{"formula": "PdNiGe2", "sg": "Pmn21", "xc": "PET-OMat-S (machine-learned potential)", "lowest ω_opt(Γ) (< 0 if imaginary) [1/cm]": 82.86}
{"formula": "Ge1 Li2 O4 Zn1", "sg": "C2/m", "xc": "rigid-ion Morse (force field)", "lowest ω_opt(Γ) (< 0 if imaginary) [1/cm]": 176.7}
{"formula": "Fe2 Se1 Te1", "sg": "Pmmn", "xc": "MACE-MPA-0 (machine-learned potential)", "lowest ω_opt(Γ) (< 0 if imaginary) [1/cm]": -49.68}
{"formula": "N1 Nb1 Ta1", "sg": "P3m1", "xc": "PET-OMAD-S (machine-learned potential)", "lowest ω_opt(Γ) (< 0 if imaginary) [1/cm]": 102.5}
{"formula": "ScCu2N2I", "sg": "P-6m2", "xc": "PET-MAD-S 1.6 (machine-learned potential)", "lowest ω_opt(Γ) (< 0 if imaginary) [1/cm]": 42.31}
{"formula": "Ni5 Pd2", "sg": "C2/m", "xc": "PET-OMat-S (machine-learned potential)", "lowest ω_opt(Γ) (< 0 if imaginary) [1/cm]": 102.2}
{"formula": "C2 Si1 Ta1", "sg": "R3m", "xc": "DFT-PBEsol", "lowest ω_opt(Γ) (< 0 if imaginary) [1/cm]": 137.0}
{"formula": "InGa3AlAs5", "sg": "Imm2", "xc": "PET-MAD-S 1.6 (machine-learned potential)", "lowest ω_opt(Γ) (< 0 if imaginary) [1/cm]": 51.69}
{"formula": "Ba1 Ge4 Rh4 Sr1", "sg": "C2/m", "xc": "MACE-MPA-0 (machine-learned potential)", "lowest ω_opt(Γ) (< 0 if imaginary) [1/cm]": 46.60}
{"formula": "C2 Mo1 Si1", "sg": "P63mc", "xc": "PET-OMAD-S (machine-learned potential)", "lowest ω_opt(Γ) (< 0 if imaginary) [1/cm]": 64.77}
{"formula": "Ga4SeS3", "sg": "Cm", "xc": "SevenNet-0+D3(BJ) (machine-learned potential)", "lowest ω_opt(Γ) (< 0 if imaginary) [1/cm]": 47.86}
{"formula": "Li1 Na1 O4", "sg": "P2/m", "xc": "MACE-MPA-0 (machine-learned potential)", "lowest ω_opt(Γ) (< 0 if imaginary) [1/cm]": 93.15}
{"formula": "Br2 Ge1 I2 Pb1", "sg": "P2/m", "xc": "rVV10", "lowest ω_opt(Γ) (< 0 if imaginary) [1/cm]": -40.58}
{"formula": "Cd1 Pb1 Te2", "sg": "R-3m", "xc": "PET-OMat-S (machine-learned potential)", "lowest ω_opt(Γ) (< 0 if imaginary) [1/cm]": 30.54}
{"formula": "Co1 Cu1 O4", "sg": "Cmmm", "xc": "MACE-MPA-0 (machine-learned potential)", "lowest ω_opt(Γ) (< 0 if imaginary) [1/cm]": 67.79}
{"formula": "Ge3 Si2 Sn1", "sg": "Imm2", "xc": "DFT-PBEsol", "lowest ω_opt(Γ) (< 0 if imaginary) [1/cm]": 62.81}
{"formula": "RuCoSi2", "sg": "P4/mmm", "xc": "PET-OMat-S (machine-learned potential)", "lowest ω_opt(Γ) (< 0 if imaginary) [1/cm]": 120.2}
{"formula": "GdRuPdSi2", "sg": "I-4m2", "xc": "DFT-PBE", "lowest ω_opt(Γ) (< 0 if imaginary) [1/cm]": 107.9}
{"formula": "Ge4 Nb1 Ti1", "sg": "F222", "xc": "SevenNet-0 (machine-learned potential)", "lowest ω_opt(Γ) (< 0 if imaginary) [1/cm]": 75.15}
{"formula": "RuNbO4", "sg": "Cmmm", "xc": "MACE-MPA-0 (machine-learned potential)", "lowest ω_opt(Γ) (< 0 if imaginary) [1/cm]": -98.78}
{"formula": "Ge1 S3 Sn4 Te2", "sg": "R3m", "xc": "MACE-MPA-0 (machine-learned potential)", "lowest ω_opt(Γ) (< 0 if imaginary) [1/cm]": 36.21}
{"formula": "Mo1 Si6 W2", "sg": "C222", "xc": "SevenNet-l3i5 (machine-learned potential)", "lowest ω_opt(Γ) (< 0 if imaginary) [1/cm]": 92.19}
{"formula": "C2 Nb1 Ta1", "sg": "P-6m2", "xc": "SevenNet-l3i5 (machine-learned potential)", "lowest ω_opt(Γ) (< 0 if imaginary) [1/cm]": 117.1}
{"formula": "Pd2GeSi", "sg": "P21", "xc": "PET-MAD-S 1.6 (machine-learned potential)", "lowest ω_opt(Γ) (< 0 if imaginary) [1/cm]": 63.12}